Calculated properties

Calculations on Tl₃InNp₂Se₆ (C2/m) with r²SCAN+rVV10 yield an absolute local spin moment on Np including SOC of 3.54 μ_B and a spin contribution to the total magnetic moment with SOC of 7.75 μB per formula unit.

With r²SCAN, we obtain for K3SrNp2O9 (P-3m1) an absolute local spin moment on Np including SOC of 0.46 μ_B.

With r²SCAN+U+rVV10, we obtain for MnThI6 (P-31m) an absolute local spin moment on Mn including SOC of 4.62 μ_B.

Calculations on Cr₂IrB₂ (Immm) with r²SCAN yield an absolute local spin moment on Cr including SOC of 2.54 μ_B.